Within LAK on r²SCAN geometries, a Zn atom (bonded to 5 O at 1.93 to 2.37 Å) in amorphous Ga-Zn oxide (Ga:Zn = 2:1) (defect-free, quenched sample 8) (remark: such values missed their lab check; a learned potential made the glass) is found to have a quadrupole coupling C_Q of ⁶⁷Zn of 32.2 MHz.
Within optB88-vdW on rev-vdW-DF2 geometries, an ordered monolayer of the phosphonic acid C10H6F17O3P (R-PO(OH)2 → RPO3H* + H*, R = 1H,1H,2H,2H-perfluorodecyl, H* on a surface anion) on bare hexagonal La$_{2}$O$_{3}$(0001) (remark: not checked against measurements; a small difference, which magnifies errors; at one density or more, protons moved, so the layer isn't quite the equation's product; at one density or more, includes a rearrangement of the surface) is found to have a reaction energy per added molecule (on going from 2.49 to 2.99 per nm², negative if favourable) of -5.1 eV and a reaction energy per added molecule (on going from 2.99 to 3.74 per nm², negative if favourable) of -4.0 eV.
the F atom at the [1-210]-axis symmetric tilt grain boundary on the (10-13) plane of hcp Ru (ground-state solute position, one solute per 0.67 nm² of boundary) was studied in r2SCAN meta-GGA, where its shortest F-Ru distance from the solute equals 2.07 Å, its Bader charge of the F solute equals -0.70 e and its Voronoi volume of the F solute equals 14.5 Å³.
An O atom (bonded to 1 In and 2 Ga; 3.63 Å from the defect) at interstitial H (charge +1; as a hydroxyl; nearest metals Ga at 2.3 Å, Ga at 2.4 Å, In at 2.8 Å, Ga at 3.0 Å and Ga at 3.0 Å) in amorphous In-Ga oxide (In:Ga = 1:2) was studied in r2SCAN meta-GGA (remark: not checked against measurements; a learned potential made the glass; without the cell's charged background, about 0.2 eV higher per unit of positive charge; with the core hole its sign may differ), where its initial-state O 1s binding-energy shift (relative to its element's mean in the defect-free film) equals 0.09 eV and its initial-state O 1s binding-energy shift (relative to the same atom without the defect) equals 0.07 eV.
gaseous SMe⁺ (singlet, rearranged, cation of: methanethiyl radical) was studied in ωB97X-D3(BJ), where its Hirshfeld charge on the S atom equals 0.43 e.
An O atom (bonded to 1 In and 2 Ga; 3.28 Å from the defect) at interstitial H (charge +1; as a hydroxyl; nearest metals Zn at 2.5 Å, Ga at 2.6 Å, In at 2.6 Å, In at 2.7 Å and In at 2.7 Å) in amorphous In-Ga-Zn oxide (In:Ga:Zn = 2:3:1) was studied in HSE06 on r²SCAN geometries (remark: such values missed their lab check; a learned potential made the glass; the sign means little, as η is near 1), where its quadrupole coupling C_Q of ¹⁷O equals -5.53 MHz.
The band of the O-H stretch of weakly hydrogen-bonded OH bonded to Hf (one mode per cell) at the reacting site after the step O-H* + RuCp2 → O-Ru(C5H5)* + CpH on OH-covered monoclinic HfO$_{2}$(-111) (2.3 terminal OH nm⁻², 2.3 bridging OH nm⁻²) (1.3 nm² per periodic cell) was studied in r²SCAN+rVV10 (remark: such values missed their lab check in r2SCAN+rVV10; the product may have lower forms), where its harmonic wavenumber equals 3774 cm-1 and its harmonic wavenumber with D in place of H equals 2746 cm-1.
Within LDA on r²SCAN+rVV10 geometries, an IrAl(110)/FE-Hf$_{0.5}$Zr$_{0.5}$O$_{2}$(001) (Pca2_1)/IrAl(110) junction at zero bias (short circuit) (monodomain ordered-alloy ferroelectric 8 cation layers thick, CsCl-type IrAl constrained to its in-plane lattice, abrupt interfaces, polarization with respect to Fm-3m fluorite) (remark: the same calculation in r2SCAN+rVV10 missed its lab check; includes any change in the interface's bonding) is found to have a change in the electron barrier on polarization switching (pointing away from the electrode minus toward it) of -0.27 eV.
Ga$_{C}$ in dimolybdenum carbide (No. 60) was studied in PBEsol on r²SCAN geometries (remark: not checked against measurements), where its solution energy (against bulk Ga and diamond) equals 4.66 eV.
H$_{2}$O$_{2}$(ads) on Ir(111) with an initial acetylacetonate coverage of 3.1 per nm² (1.61 nm² cell, acac: acetylacetonate) was studied in rev-vdW-DF2 (remark: the layer has a lower arrangement that the search missed; the search may have missed a lower arrangement of the layer), where its longest O-H bond length within the adsorbate equals 0.99 Å and its O-O bond length within the adsorbate equals 1.46 Å.
Within r²SCAN+rVV10, α-cristobalite SiO$_{2}$(101), reconstructed and bearing NH$_{2}$, with 1.2 HCl nm⁻² adsorbed (1.63 nm² slab cell) (remark: the surface is metastable, as it has a lower form) is found to have a mean Bader charge (added Cl held by hydrogen bonds alone) of -0.80 e.
Ca on Zr's site next to N on O's site in monoclinic ZrO2 (P21/c) (charge +2, spin 1/2, on the O site with 3 Zr at a mean 2.09 Å, about C1 symmetry, nucleus: O with 1 N at 1.37 Å and 3 Zr at 2.27 to 2.39 Å, 1.37 Å from the atom with the most spin) was studied in HSE06 hybrid DFT, where its isotropic ¹⁷O hyperfine coupling a equals -13.3 MHz, its axial ¹⁷O hyperfine coupling b (A∥ = a + 2b) equals -21.2 MHz, its quadrupole coupling eQVzz/h of ¹⁷O equals -12.2 MHz, its field-gradient asymmetry η equals 0.41, its net spin on the atom (in its Voronoi cell) equals 0.109 electrons and its net s spin on the atom (in its PAW sphere) equals 0.002 electrons.
gaseous Mg(OH)(Me-amd) (name: (N,N'-dimethylacetamidinato)(hydroxo)magnesium) was studied in G0W0@ωB97X-D3(BJ)//ωB97X-D3(BJ) (remark: not checked against measurements), where its binding energy of occupied level 8 (counted from the highest, with levels of like energy grouped) equals 14.4 eV, its binding energy of occupied level 9 (counted from the highest, with levels of like energy grouped) equals 14.8 eV, its binding energy of occupied level 10 (counted from the highest, with levels of like energy grouped) equals 15.3 eV, its binding energy of occupied level 11 (counted from the highest, with levels of like energy grouped) equals 15.7 eV, its binding energy of occupied level 12 (counted from the highest, with levels of like energy grouped) equals 16.3 eV and its binding energy of occupied level 13 (counted from the highest, with levels of like energy grouped) equals 17.3 eV.
Within PBEsol on HSE06 geometries, the (Vac$_{O}$–Al$_{Si}$) defect complex in zircon-type ZrSiO$_{4}$ (spin-1/2 center with charge +2 and roughly C1 symmetry) is found to have a net spin on all the Al atoms of 0.00 electrons, a net spin on all the O atoms of 1.02 electrons, a net spin on all the Si atoms of 0.00 electrons and a net spin on all the Zr atoms of -0.02 electrons.
Within HISS, a near-interface H_i at the GaN(0001)/HfO$_{2}$ interface (1.2 Å into the GaN from interface 1, the Ga face, (0001), of GaN against HfO2, bonded to 1 N at charge +1, bonded to 1 Ga + 1 Hf at charge -1) (remark: one site in one model; its depth differs with its charge; the same calculation in HSE06 missed its lab check) is found to have a transition level above valence band of GaN (+1/-1) of 2.45 eV.
Within HSE06 + one-dimensional multiphonon theory, Hg$_{Sn}$ in rutile tin dioxide (μ$_{tot}$(q = +1) = 1 μB, μ$_{tot}$(q = 0) = 2 μB) (remark: other routes probably dominate; such values missed their lab check badly, and real capture can be far faster) is found to have a direct multiphonon capture cross-section at 150 K (hole capture at charge 0) of 2.9e-18 cm², a direct multiphonon capture cross-section at 450 K (hole capture at charge 0) of 1.5e-18 cm², a direct multiphonon capture coefficient at 300 K (hole capture at charge 0) of 1.9e-11 cm³/s and an activation energy of the capture cross-section near 300 K (hole capture at charge 0) of -0.02 eV.
a N3≡Ga• dangling bond near the Si$_{3}$N$_{4}$/Al$_{0.25}$Ga$_{0.75}$N polar-face interfaces (0.6 Å into the Al0.25Ga0.75N from interface 1, the metal face, (0001), of Al0.25Ga0.75N against Si3N4, total charge 0, reaction: Ga-H → bare Ga + H on a nearby anion) was studied in r2SCAN meta-GGA (remark: one path at one site in one model; a route with other bond changes is lower; not checked against measurements), where its forward barrier equals 2.54 eV.
Ru GB diffusion, Σ5 (001) twist boundary in fcc Rh was studied in DFT (PBEsol) (remark: the same calculation in r2SCAN missed its lab check; may depend on the cell's width), where its migration barrier of the Ru interstitial or interstitialcy (along [310]) equals 0.60 eV and its migration barrier of the Ru interstitial or interstitialcy (along [-130]) equals 0.60 eV.
Within ωB97M-V/SMD//B3LYP-D4, the aqueous cleavage of the Si-N bond of Si(NH2)2(OH)-NHSiH3 (a cluster model of silicon nitride) by F⁻ (2 further explicit waters, etchant at 1 mol/L, an alternative to the lowest path found, associative path) (remark: this method missed its lab check; ωB97M-V's Si-N barriers are far below those from measured etch rates) is found to have a Gibbs energy barrier at 25 °C (largest rise from the reactants or any minimum reached first) of 65.0 kJ/mol.
Within harmonic transition-state theory on RPBE//rev-vdW-DF2, MoO$_{2}$Cl$_{2}$* → MoO$_{2}$Cl* + Cl* on H-precovered, Si-terminated Mo$_{3}$Si(110) (14.8 H/nm²) (slab cell with a surface area of 1.35 nm²) (remark: the layer rearranges into a higher form than its reference, and a lower one may exist; an adsorbed state may be short-lived; may be too fast, as any rise to the separated fragments isn't counted) is found to have a log10 of the forward rate constant in s⁻¹ (200 °C) of 9.7, a log10 of the forward rate constant in s⁻¹ (300 °C) of 10.2 and a log10 of the forward rate constant in s⁻¹ (400 °C) of 10.6.
Within r²SCAN+rVV10, the band of the rock of CH3 bonded to Si (the 2nd highest in wavenumber of 4 such; 2 modes per cell) at the reacting site after the step SiMe3(NMe2) → SiMe3* + NMe2* on bare (110) facet of InP (1.5 nm² per periodic cell) (remark: not checked against measurements; the product may have lower forms) is found to have an infrared intensity (per cell, field normal to the surface) of 46 km/mol.
A Zn atom (bonded to 5 O; to 4 O without the defect; 2.54 Å from the defect) at interstitial H (charge +1; as a hydroxyl; nearest metals Ga at 2.4 Å, Zn at 2.5 Å, In at 2.9 Å, Zn at 3.0 Å and Ga at 3.3 Å) in amorphous InGaZnO$_{4}$ cooled from the melt at 3 K/ps was studied in LAK on r²SCAN geometries (remark: such values missed their lab check; a learned potential made the glass), where its quadrupole coupling C_Q of ⁶⁷Zn equals -19.4 MHz.
Within HSE06 hybrid DFT, hydrogen interstitial (H_i) in a-In-Sn-Zn-O with In:Sn:Zn = 1:1:1 (mean of 3 sites, metal coordination of the hydroxyl O: 2 In + 1 Sn) (remark: a learned potential made the glass; not checked against measurements) is found to have a lowest single-hop barrier (charge +1, the proton moves to another O) of 0.67 eV.
γ-InSe:Ge (R3m) with 2% of In replaced by Ge (3.4 × 10^20 cm^-3) (bulk vdW solid, neutral dopant array, site coordinated by 3 Se plus 1 In in the upper half of the layer (z), undoped-host lattice parameters from r2SCAN+rVV10, site point group 3m, SOC off) was studied in LAK on r²SCAN+rVV10 geometries (remark: not checked against measurements; another form is close in energy, and other methods may prefer it), where its magnetic moment per dopant equals 1 μB, its magnetic moment on Ge equals 0.16 μB and its magnetic moment on Ge's neighbors equals 0.37 μB.